Simulation summary

KAlSbH (R3m) by MACE-MPA-0+D3(BJ) (machine-learned potential) -> volume 25.1 Å³ per atom
zinc-blende beryllium telluride, under uniaxial strain of -1% in the [001] direction by SCAN -> calculated band gap 2.14 eV [measured: unstrained BeTe (zinc blende, F-43m): band gap 2.8 eV (300 K, indirect, optical reflection)]
CaY$_{4}$Se$_{7}$ (Cm) by DFT-PBEsol -> energy of formation -1.91 eV per atom
Zn$_{3}$ScS$_{4}$ (Cmmm) by DFT (LDA) -> density of states within about 0.2 eV of the Fermi level 0.358 states/eV per atom
Ti$_{6}$Nb$_{3}$Ni$_{2}$Pd (Cmmm) by optB88-vdW -> calculated band gap 0.00 eV
TaW$_{3}$Mo$_{4}$ (Pmmm) by DFT-PBEsol -> density of states within about 0.2 eV of the Fermi level 0.530 states/eV per atom, shear modulus (Hill average) 135.1 GPa, Young's modulus (Hill average) 350.4 GPa, Poisson's ratio (Hill average) 0.297, longitudinal speed of sound in a polycrystal 5.633 km/s, transverse speed of sound in a polycrystal 3.026 km/s
K2MnH5 (P4/mmm, No. 123) by mBEEF (remark: not the ground state) -> largest spin moment on one atom 3.506 μB
CsLiAuBi (Ama2) by GW (G0W0@r²SCAN) -> calculated band gap 0.68 eV
Bi2SeSTe (Cm) by OFR2 (remark: doubtful: it includes the strain energy of another functional's geometry) -> energy of mixing from Bi2Se2Te and Bi2S2Te in the R-3m structure 0.433 meV/atom
Sc2RuPt (P4/mmm) by DFT-PBEsol -> volume 16.5 Å³ per atom
V$_{2}$Nb$_{2}$CN$_{3}$ (Amm2) by BEEF-vdW -> density of states within about 0.2 eV of the Fermi level 0.533 states/eV per atom
GaAl3P2Bi2 (R3m), -1.5% biaxial strain in the (0001) plane by DFT-PBEsol -> lowest optical phonon at the zone centre (negative if imaginary) 23.56 cm⁻¹
WHfS$_{3}$Se (P3m1) by rVV10 (remark: without LO-TO splitting) -> top optical phonon 335 cm⁻¹
NiCu$_{3}$ (Pmmm) by vdW-DF -> energy of formation 0.02 eV per atom
L12 FePd3 (Pm-3m) by DFT (r2SCAN) (remark: without LO-TO splitting) -> top optical phonon 218 cm⁻¹
ZrSn$_{2}$S$_{6}$ (C2/m) by HSE06+D3(BJ) -> calculated smallest direct gap 1.739 eV, hole mass (harmonic mean over directions) 0.544 m_e
SrGe$_{2}$Te$_{3}$ (P$\bar{3}$m1) by M06-SX -> volume 30.3 Å³ per atom
Sr$_{2}$AsCl (R$\bar{3}$m) by hybrid DFT (HSE06) -> calculated smallest direct gap 2.047 eV
Mg$_{2}$RuIn$_{3}$ (R$\bar{3}$m) by HISS -> volume 20.7 Å³ per atom
Si5C (P-6m2) by HSEsol -> volume 16.4 Å³ per atom
Ta$_{2}$NbCN$_{2}$ (Pm) by TM (remark: doubtful: it includes the strain energy of another functional's geometry) -> energy of formation -0.95 eV per atom
RhAuAg$_{4}$ (Pmmm) by DFT-PBEsol -> lowest optical phonon at the zone centre (negative if imaginary) 47.84 cm⁻¹
Na3In2GaO6 (C2/m) by DFT-PBEsol -> lowest optical phonon at the zone centre (negative if imaginary) 80.27 cm⁻¹
EuIrCuZn (R3m) by MACE-MPA-0 (machine-learned potential) -> energy of formation -0.26 eV per atom